First-principles data

When BiO₂ (dibismuth tetroxide) [C2/c] is calculated with r2SCAN+U+rVV10, the lattice thermal conductivity along the a axis at room temperature from the Boltzmann transport equation with r2SCAN+U is 5.50 W/m·K, the r2SCAN+U phonon thermal conductivity in the b direction at room temperature from the Boltzmann transport equation is 4.42 W/m·K, the κ_L along c at room temperature (r2SCAN+U, phonon BTE) is 5.74 W/m·K, the r2SCAN+U BTE 4ph share of heat-carrying phonon scattering at room temperature is 8.1 %, the phonon mean free path at 50% cumulative lattice thermal conductivity at room temperature (BTE, r2SCAN+U) is 20.3 nm and the average lattice thermal conductivity of the isotopically pure crystal at room temperature (BTE, r2SCAN+U) is 4.93 W/m·K.
When Cu₂CdSnTeS₃ [Cm] is calculated with DFT-HSE06, the heat of formation is -0.5 eV/atom.
When TiAlGe [Cmcm] is calculated with DFT-r2SCAN, the compression modulus is 118 GPa.
When the (101) MnIr₂ surface [Immm] is calculated with DFT-r2SCAN, the work function Φ is 5.0 eV.
We ran DFT-HSE06 on Li2Cu2MgSi4O12 [P-1] and found that its highest Γ-point phonon frequency without LO–TO splitting (HSE06) is 1083 cm⁻¹, its integrated molar absorption coefficient of the strongest IR line at the HSE06 level is 2151 km/mol per formula unit, its ΣI_IR/V (all modes, HSE06) is 65.67 km/mol per Å³ and its relative contribution of the most intense peak to the total infrared intensity at the HSE06 level is 15 %.
We ran DFT-r2SCAN on Mn₃Sn₂ [Pnma] and found that its heat of formation is -0.1 eV/atom.
When Nd₅GaTe₄ [I4/m] is calculated with r2SCAN+rVV10 (remark: 4f moments left out), the net spin moment is 0.0 μB per atom.
When ZrTiInN [P3̄m1] is calculated with DFT-HSE06 (remark: without scattering by electrons; metallic, and in good metals electrons carry most of the heat; the lattice part leaves out scattering by electrons, so may be too high), the phonon thermal conductivity along a at room temperature from the BTE with HSE06 force constants is 19.69 W/m·K, the HSE06 phonon thermal conductivity in the b direction at room temperature from Boltzmann transport theory is 19.69 W/m·K, the BTE-predicted c-direction phonon thermal conductivity κ_ph at room temperature in HSE06 is 6.74 W/m·K, the isotopically pure mean κ_L at room temperature (HSE06, BTE) is 16.59 W/m·K and the highest principal lattice thermal conductivity at room temperature from the Peierls–Boltzmann equation with the HSE06 hybrid functional is 19.69 W/m·K.
When the (112) surface of Pd6GaAl [P4/mmm] is calculated with DFT-r2SCAN, the work function Φ is 4.9 eV.
We ran DFT-r2SCAN on the (001) face of BiNiO(AsO₄) [P1̄] and found that its E_surf is 0.7 J/m2.
We ran DFT-PBEsol on Sc₄Ir₇Ge₆ [Im3̄m] and found that its minimum eigenvalue of the electron-phonon resistivity tensor ρ_e-ph at room temperature is 53.20 μΩ·cm, its ratio of the resistivity along the least conductive direction to that along the most conductive is 1.00, its phonon-limited electrical resistivity at 77 K from the Ziman formula is 8.07 μΩ·cm, its phonon-limited TCR at room temperature is 0.363 % per K, its Drude scattering time τ at room temperature is 13.4 fs and its plasma frequency (PBEsol) is 2.62 eV.
When Li₁₂Mg₆Ga [R3̄] is calculated with DFT-r2SCAN, the TDDFT absorption depth at 30.4 nm is 565.2 nm, the TDDFT absorption depth at 58.4 nm is 293.7 nm, the reflectance at a wavelength of 30.4 nm from time-dependent density functional theory is 0.00 %, the reflectance at a wavelength of 58.4 nm from time-dependent density functional theory is 0.30 % and the optical penetration depth at 30.4 nm divided by that at 58.4 nm is 1.92.
When BaSn₂ [P6₃/mmc] is calculated with DFT-r2SCAN, the heat of formation is -0.6 eV/atom.
We ran DFT-r2SCAN on SrLaGa₃O₇ [Cmm2] and found that its shear modulus G is 47 GPa and its modulus of elasticity in tension is 123 GPa.
We ran Eliashberg theory (on r2SCAN's linear response, with PBEsol's spin-orbit correction) on HfTi₂N₃ [P3̄m1] (spin-orbit: if heavy) and found that its clean-limit coherence length is 43 nm, its r2SCAN pairing gap variation over the Fermi surface, with spin-orbit correction if any is 38 % and its product λ⟨ω²⟩ of EPC constant and mean square phonon frequency in r2SCAN, with any SOC correction is 1140 meV².
We ran r2SCANh on Ga₂TeSe₂ [I4₁md] and found that its computed E_g is 2.7 eV.
We ran DFT-HSE06 on Cd3Ti2O7 [Cmc21] and found that its heat of formation is -2.1 eV/atom.
When the (111) face of La₂Zr₂O₇ (lanthanum zirconium oxide) [Fd3̄m] is calculated with DFT-r2SCAN, the E_surf is 1.1 J/m2.
We ran DFT-r2SCAN on Hf₅ZnSb₂ [I4/mcm] and found that its heat of formation is -0.5 eV/atom.
When Sr3Ta4O12 [Im-3] is calculated with Boltzmann equation in r2SCAN, the wave-like tunneling fraction of the lattice thermal conductivity at room temperature from the Boltzmann transport equation with r2SCAN is 11.42 % and the average phonon linewidth-to-frequency ratio at room temperature from the Boltzmann transport equation with r2SCAN is 1.89 %.
When Pt₂AuZn₄ [Cmmm] is calculated with DFT-r2SCAN, the atomic volume is 16 Å^3/atom.
We ran DFT-r2SCAN on the (201) SmPdGe surface [Pnma] and found that its E_surf is 1.2 J/m2.
When the (311) surface of C15 HfW2 [Fd-3m] is calculated with DFT-r2SCAN, the work function Φ is 4.0 eV.
When the (10-14) surface of KSmO2 [R-3m] is calculated with DFT-r2SCAN, the E_surf is 0.6 J/m2.